Calculated properties

r2SCAN+rVV10 gives the (10-11) surface of rhombohedral Cu3NbTe3Se (R3m) (terminated by half a layer of Cu, with 2 Te beneath, from the bulk band edges) an electron affinity of 3.33 eV.

r2SCAN+rVV10 gives rhombohedral ordered Ba0.5Sr0.5Zn (R3m) a nearest neighbours (Zn–Zn) of 2.63 Å, a nearest neighbours (Sr–Zn) of 3.28 Å and a nearest neighbours (Ba–Zn) of 3.41 Å.